DFT results

We ran r2SCAN on cubic Mn2ZnAl (space group Fm-3m) and found that its shear elastic modulus is 39 GPa and its E is 101 GPa.
We ran r2SCAN+U on tetragonal LiZn2CoMn2O8 (space group P43212) and found that its shear elastic modulus is 76 GPa and its E is 198 GPa.
When orthorhombic W3Mn2B4 (space group Imm2) is calculated with r2SCAN, the shear elastic modulus is 188 GPa and the E is 452 GPa.
We ran r2SCAN+rVV10 on rhombohedral Li2HfTeO6 (space group R3) and found that its shear elastic modulus is 104 GPa and its E is 251 GPa.
We ran r2SCAN+U on rhombohedral Mn3MoO6 (space group R-3) and found that its shear elastic modulus is 50 GPa and its E is 134 GPa.
When cubic BiPt3O4 (space group Pm-3n) is calculated with PBEsol, the shear elastic modulus is 21 GPa and the E is 60 GPa.
We ran r2SCAN on orthorhombic FeBeSi (space group Fdd2) and found that its shear elastic modulus is 162.4 GPa and its E is 390 GPa.
When monoclinic AgFeF5 (space group C2/c) is calculated with r2SCAN+U, the shear elastic modulus is 25 GPa and the E is 61 GPa.
We ran r2SCAN on K2AgMg4Ga4NOF24 (space group Pm) and found that its shear elastic modulus is 34 GPa and its E is 82 GPa.
We ran r2SCAN+rVV10 on 1T-molybdenum(IV) sulfide and found that its shear elastic modulus is 38 GPa and its E is 92 GPa. As measured, MoS2 (phase not stated) has a Young's modulus of 270 GPa (2D material).
When cubic Sc6Ni12Cu6Ga14Ge (space group Pm-3) is calculated with r2SCAN, the shear elastic modulus is 70 GPa and the E is 179 GPa.
We ran r2SCAN on rhombohedral Nb8Fe7IrSb8 (space group R3m) and found that its shear elastic modulus is 61 GPa and its E is 160 GPa.
We ran r2SCAN on orthorhombic FePd2Ge3 (space group Pnma) and found that its shear elastic modulus is 62 GPa and its E is 159 GPa.
When tetragonal HgCd2 (space group I4/mmm) is calculated with r2SCAN, the shear elastic modulus is 13 GPa and the E is 35 GPa.
We ran r2SCAN+rVV10 on rhombohedral Ba4Zr3Ti(BO3)8 (space group R-3c) and found that its shear elastic modulus is 36 GPa and its E is 96 GPa.
We ran r2SCAN on rhombohedral Ta4Nb2MnFe6H3 (space group R32) and found that its shear elastic modulus is 85 GPa and its E is 218 GPa.